formula & symmetry & case & theory & remark & result \\
\hline
tetragonal titanium trialuminide & I4/mmm & Al randomly substituted for Ti, D022 structure, 6.2 per 100 lattice sites, or 25% of the Ti sites & PBEsol & - & minimum interatomic distance r$_{min}$ for Ti-Ti pairs 3.71 Å; minimum interatomic distance r$_{min}$ for Ti-Al pairs 2.67 Å; minimum interatomic distance r$_{min}$ for Al-Al pairs 2.67 Å \\
orthorhombic titanium disilicide & Fddd & Si randomly substituted for Ti, 11.9 per 100 lattice sites, or 36% of the Ti sites & PBEsol & the lattice partly rebuilt itself on relaxing; a cell changed shape, which a film might not allow; not fully relaxed & minimum interatomic distance r$_{min}$ for Ti-Ti pairs 2.97 Å; minimum interatomic distance r$_{min}$ for Ti-Si pairs 2.47 Å; minimum interatomic distance r$_{min}$ for Si-Si pairs 2.32 Å \\